Within OFR2, a Sn substitutional on Zn (Sn(Zn)) in Mg-Ni-Zn compound Mg₄NiZn (space group Fmmm) (1 out of 4) (remark: doubtful: it includes the strain energy of another functional's geometry) is found to have a substitutional energy of -0.17 eV. Within mBEEF, Cd substituting for Mg in Mg3La4 (space group Cmmm) (1 in 12) (remark: doubtful: it includes the strain energy of another functional's geometry) is found to have a substitutional energy of -0.71 eV.